Computed values

[Boltzmann equation in r2SCAN] BaGe2P2 in P42mc: share of the lattice thermal conductivity that is tunnelling between modes at 300 K by the Boltzmann equation in r2SCAN = 6.55 %, ratio of the lattice thermal conductivity in r2SCAN at 300 K in the best direction to that in the worst = 1.01, lattice thermal conductivity in r2SCAN at 300 K in the worst direction = 2.26 W/(m K), mean width of the phonons, as a share of their frequency, in r2SCAN at 300 K = 1.8 %, mean lattice thermal conductivity at 300 K by the Boltzmann equation in r2SCAN = 2.26 W/(m K)
[Boltzmann equation in r2SCAN] orthorhombic ZnSnN2 in Pna21: share of the lattice thermal conductivity that is tunnelling between modes at 300 K by the Boltzmann equation in r2SCAN = 0.49 %, ratio of the best direction's lattice thermal conductivity to the worst's at 300 K by the Boltzmann equation in r2SCAN = 1.06, lattice thermal conductivity in its worst direction at 300 K by the Boltzmann equation in r2SCAN = 44.19 W/(m K), mean width of the phonons, as a share of their frequency, at 300 K by the Boltzmann equation in r2SCAN = 0.41 %, mean lattice thermal conductivity in r2SCAN at 300 K = 45.4 W/(m K)
[Boltzmann equation in r2SCAN+rVV10] β-CdIn2Se4 in I-4: share of the lattice thermal conductivity that is tunnelling between modes at 300 K by the Boltzmann equation in r2SCAN = 1.47 %, ratio of the best direction's lattice thermal conductivity to the worst's at 300 K by the Boltzmann equation in r2SCAN = 1.28, lattice thermal conductivity in its worst direction at 300 K by the Boltzmann equation in r2SCAN = 3.32 W/(m K), mean width of the phonons, as a share of their frequency, at 300 K by the Boltzmann equation in r2SCAN = 1.09 %, mean lattice thermal conductivity at 300 K by the Boltzmann equation in r2SCAN = 3.64 W/(m K)
[Boltzmann equation in r2SCAN] K2Cd3GeP4 in Cm: share of the lattice thermal conductivity that is tunnelling between modes at 300 K by the Boltzmann equation in r2SCAN = 14.60 %, mean width of the phonons, as a share of their frequency, at 300 K by the Boltzmann equation in r2SCAN = 4.45 %
[Boltzmann equation in r2SCAN] CaMg3SiN4 in I41/a: share of the lattice thermal conductivity that is tunnelling between modes at 300 K by the Boltzmann equation in r2SCAN = 21.74 %, ratio of the best direction's lattice thermal conductivity to the worst's at 300 K by the Boltzmann equation in r2SCAN = 1.11, lattice thermal conductivity in r2SCAN at 300 K in the worst direction = 4.40 W/(m K), mean width of the phonons, as a share of their frequency, at 300 K by the Boltzmann equation in r2SCAN = 1.48 %, mean lattice thermal conductivity at 300 K by the Boltzmann equation in r2SCAN = 4.73 W/(m K)
[Boltzmann equation in r2SCAN] orthorhombic CaZrO3 in Pnma: share of the lattice thermal conductivity that is tunnelling between modes at 300 K by the Boltzmann equation in r2SCAN = 15.00 %, ratio of the best direction's lattice thermal conductivity to the worst's at 300 K by the Boltzmann equation in r2SCAN = 1.17, lattice thermal conductivity in its worst direction at 300 K by the Boltzmann equation in r2SCAN = 3.96 W/(m K), mean width of the phonons, as a share of their frequency, at 300 K by the Boltzmann equation in r2SCAN = 2.80 %, mean lattice thermal conductivity at 300 K by the Boltzmann equation in r2SCAN = 4.34 W/(m K); vs experimental value: thermal conductivity 4.6 W/(m K) (commercial dielectric ceramic grade)
[Boltzmann equation in r2SCAN+rVV10] SnP2S6 in R3: share of the lattice thermal conductivity that is tunnelling between modes at 300 K by the Boltzmann equation in r2SCAN = 1.18 %, ratio of the best direction's lattice thermal conductivity to the worst's at 300 K by the Boltzmann equation in r2SCAN = 5.02, lattice thermal conductivity in its worst direction at 300 K by the Boltzmann equation in r2SCAN = 1.51 W/(m K), mean width of the phonons, as a share of their frequency, at 300 K by the Boltzmann equation in r2SCAN = 1.17 %, mean lattice thermal conductivity at 300 K by the Boltzmann equation in r2SCAN = 5.55 W/(m K)
[Boltzmann equation in r2SCAN] LaTmO3 in Pnma: share of the lattice thermal conductivity that is tunnelling between modes at 300 K by the Boltzmann equation in r2SCAN = 16.98 %, ratio of the best direction's lattice thermal conductivity to the worst's at 300 K by the Boltzmann equation in r2SCAN = 1.01, lattice thermal conductivity in its worst direction at 300 K by the Boltzmann equation in r2SCAN = 2.76 W/(m K), mean width of the phonons, as a share of their frequency, at 300 K by the Boltzmann equation in r2SCAN = 4.29 %, mean lattice thermal conductivity in r2SCAN at 300 K = 2.77 W/(m K)
[Boltzmann equation in r2SCAN] SrNb8O14 in Pbam: share of the lattice thermal conductivity that is tunnelling between modes at 300 K by the Boltzmann equation in r2SCAN = 15.03 %, ratio of the best direction's lattice thermal conductivity to the worst's at 300 K by the Boltzmann equation in r2SCAN = 1.76, lattice thermal conductivity in its worst direction at 300 K by the Boltzmann equation in r2SCAN = 2.87 W/(m K), mean width of the phonons, as a share of their frequency, at 300 K by the Boltzmann equation in r2SCAN = 1.64 %, mean lattice thermal conductivity at 300 K by the Boltzmann equation in r2SCAN = 3.61 W/(m K)
[Boltzmann equation in r2SCAN] Al2SnTe in I-42d: share of the lattice thermal conductivity that is tunnelling between modes at 300 K by the Boltzmann equation in r2SCAN = 0.78 %, ratio of the best direction's lattice thermal conductivity to the worst's at 300 K by the Boltzmann equation in r2SCAN = 1.16, lattice thermal conductivity in its worst direction at 300 K by the Boltzmann equation in r2SCAN = 16.68 W/(m K), mean width of the phonons, as a share of their frequency, at 300 K by the Boltzmann equation in r2SCAN = 0.68 %, mean lattice thermal conductivity at 300 K by the Boltzmann equation in r2SCAN = 18.44 W/(m K)
[Boltzmann equation in r2SCAN] RhBO3 in R-3c: share of the lattice thermal conductivity that is tunnelling between modes at 300 K by the Boltzmann equation in r2SCAN = 1.00 %, ratio of the best direction's lattice thermal conductivity to the worst's at 300 K by the Boltzmann equation in r2SCAN = 1.13, lattice thermal conductivity in its worst direction at 300 K by the Boltzmann equation in r2SCAN = 58.21 W/(m K), mean width of the phonons, as a share of their frequency, at 300 K by the Boltzmann equation in r2SCAN = 0.60 %, mean lattice thermal conductivity in r2SCAN at 300 K = 63.1 W/(m K)
[Boltzmann equation in r2SCAN] TiOSe in P213: share of the lattice thermal conductivity that is tunnelling between modes at 300 K by the Boltzmann equation in r2SCAN = 2.80 %, ratio of the best direction's lattice thermal conductivity to the worst's at 300 K by the Boltzmann equation in r2SCAN = 1.00, lattice thermal conductivity in its worst direction at 300 K by the Boltzmann equation in r2SCAN = 7.84 W/(m K), mean width of the phonons, as a share of their frequency, at 300 K by the Boltzmann equation in r2SCAN = 1.72 %, mean lattice thermal conductivity in r2SCAN at 300 K = 7.84 W/(m K)
[Boltzmann equation in r2SCAN] NaInS2 in R-3m: share of the lattice thermal conductivity that is tunnelling between modes at 300 K by the Boltzmann equation in r2SCAN = 5.91 %, ratio of the best direction's lattice thermal conductivity to the worst's at 300 K by the Boltzmann equation in r2SCAN = 1.78, lattice thermal conductivity in its worst direction at 300 K by the Boltzmann equation in r2SCAN = 1.89 W/(m K), mean width of the phonons, as a share of their frequency, in r2SCAN at 300 K = 3.7 %, mean lattice thermal conductivity at 300 K by the Boltzmann equation in r2SCAN = 2.87 W/(m K)
[Boltzmann equation in r2SCAN] Ag2MgGeS4 in P-42m: share of the lattice thermal conductivity that is tunnelling between modes at 300 K by the Boltzmann equation in r2SCAN = 13.51 %, ratio of the best direction's lattice thermal conductivity to the worst's at 300 K by the Boltzmann equation in r2SCAN = 1.66, lattice thermal conductivity in its worst direction at 300 K by the Boltzmann equation in r2SCAN = 0.82 W/(m K), mean width of the phonons, as a share of their frequency, at 300 K by the Boltzmann equation in r2SCAN = 5.25 %, mean lattice thermal conductivity at 300 K by the Boltzmann equation in r2SCAN = 1.18 W/(m K)
[Boltzmann equation in r2SCAN+rVV10] chalcopyrite MgSiAs2: share of the lattice thermal conductivity that is tunnelling between modes at 300 K by the Boltzmann equation in r2SCAN = 0.67 %, ratio of the best direction's lattice thermal conductivity to the worst's at 300 K by the Boltzmann equation in r2SCAN = 1.01, lattice thermal conductivity in its worst direction at 300 K by the Boltzmann equation in r2SCAN = 19.63 W/(m K), mean width of the phonons, as a share of their frequency, at 300 K by the Boltzmann equation in r2SCAN = 0.54 %, mean lattice thermal conductivity in r2SCAN with dispersion forces at 300 K = 19.7 W/(m K)